Computed values

When CMnNa3O7P (P21/m) (under uniaxial strain of -1% in the [001] direction) is calculated with PBEsol, the net spin moment is 0.38 μB/atom. We ran PET-OMat-S (machine-learned potential) on YPb3 (Pm-3m) (on the lattice of CaPb3) and found that its lowest ω_opt(Γ) (< 0 if imaginary) is 56.63 1/cm. We ran PBE on AsCuS2 (P3m1) and found that its ΔE_f is -0.11 eV per atom. When AgHgO (P4/mmm) is calculated with PBEsol, the lowest ω_opt(Γ) (< 0 if imaginary) is -64.26 1/cm. When MgW (Cmmm) is calculated with SCAN, the average DOS within approximately ±0.2 eV of the Fermi level is 0.520 states/eV per atom and the mean magnitude of the group velocity on the Fermi surface is 5.353 10⁵ m/s. When V3Fe2Ir (Pmma) is calculated with PBE, the maximum local spin moment is 0.000 μ_B. We ran PBE on Al2N3Y (P-3m1) (remark: without LO-TO splitting) and found that its maximum zone-center phonon frequency (no LO-TO splitting) is 699 1/cm. When Cd2Zn2PbGeO8 (Pmm2) is calculated with r²SCAN, the atomic volume is 12.6 Å^3/atom. We ran GW (G0W0 from LDA) on InAlSb2 (P-4m2) (at 8 GPa) and found that its calculated minimum direct energy gap is 1.497 eV. We ran r²SCAN on AgCu4Ni (R-3m) and found that its calculated band gap is 0.00 eV. We ran SevenNet-l3i5 (machine-learned potential) on BiMg2SbYb (P3m1) (uniaxially strained by -2.25% along [0001], zero transverse strain) and found that its lowest ω_opt(Γ) (< 0 if imaginary) is 53.27 1/cm. When CuBr-IV (P4/nmm) (+0.75% biaxial strain in the (001) plane) is calculated with HSE06 (remark: doubtful: the cell may not be fully relaxed), the calculated band gap is 2.45 eV. In the lab, unstrained CuBr (F-43m) shows a band gap of 2.94 eV (298 K). We ran SevenNet-0 (machine-learned potential) on CuAl (P4/mmm) (remark: doubtful: it relaxed to a cell whose proportions differ from the given one's by over 8%; without LO-TO splitting) and found that its maximum zone-center phonon frequency (no LO-TO splitting) is 254 1/cm. We ran PBE on Ge5Si7 (P3m1) and found that its atomic volume is 21.8 Å^3/atom. We ran r²SCAN+rVV10 on CuH4CoO4 (P-1) and found that its net spin moment is 0.40 μB/atom. When AsAu2BaP (I4mm) is calculated with PBEsol, the atomic volume is 21.7 Å^3/atom. When Al2InGa3As6 (P31m) (-0.8% biaxial strain in the (0001) plane) is calculated with PBEsol, the unit cell dimension a is 6.942 Å, the lattice constant c is 6.685 Å, the theoretical density is 4.925 g/cm^3, the average distance from each atom to its closest neighbor is 2.453 Å, the shortest As nearest-neighbour distance is 2.421 Å and the longest As bond length in the first coordination shell is 2.623 Å. We ran r²SCAN+D3(BJ) on Al4As3Sb (Cm) (+1% (010) biaxial strain) and found that its harmonic average of the effective mass of holes over crystal directions is 0.240 m_0. When O2PbSeTi (P4/mmm) (with the lattice vectors of PbTiO2S) is calculated with MACE-MPA-0+D3(BJ) (machine-learned potential) (remark: without LO-TO splitting), the maximum zone-center phonon frequency (no LO-TO splitting) is 365 1/cm. When MgO8Zn7 (C2/m) (+1% (001) biaxial strain) is calculated with PBEsol, the unit cell dimension a is 10.10 Å, the b-axis lattice constant is 3.049 Å, the lattice constant c is 10.36 Å, the theoretical density is 6.455 g/cm^3, the average distance from each atom to its closest neighbor is 2.110 Å and the shortest Mg nearest-neighbour distance is 2.104 Å. When O4SiSn (P21/c) (-2.4% (001) biaxial strain) is calculated with r²SCAN, the atomic volume is 9.5 Å^3/atom. We ran PBEsol on OPYZn (R-3m) (+1.6% (10-10) biaxial strain) and found that its calculated band gap is 0.98 eV. When V3Hf2Ta3C8 (Pm) is calculated with PBE, the calculated band gap is 0.00 eV. We ran MACE-MPA-0 (machine-learned potential) on AsClFeMn (P3m1) (pressurized to 4 GPa) (remark: doubtful: it relaxed to a cell whose proportions differ from the given one's by over 8%) and found that its atomic volume is 16.3 Å^3/atom.